FeCoNi2 (space group P-3m1), (11-20) surface, 4.9 Å film by PBEsol => magnetic moment per atom 1.5 μB per atom
MnS2 (space group #166), 2D sheet, 4 layers thick by HSE06 => magnetic moment per atom 1.0 μB per atom
CsVI3 (space group P63/mmc) by r2SCAN (remark: not the ground state) => magnetic moment per atom 0.6 μB per atom
BaVS3 (space group C2221) by HSE06 => magnetic moment per atom 0.2 μB per atom